DFT results

Crystal	System	Functional	Remark	Infrared intensity (per cell, field normal to the surface) [km/mol]
Si(001)-2×1 surface without adsorbates	band of the scissor of NH2 bonded to Si (one mode per cell) at the reacting site after the step NH3(g) → NH2* + H* (at the two atoms of one dimer (bare Si and bare Si)), 2.4 nm² cell	rev-vdW-DF2	not checked against measurements; the product may have lower forms	38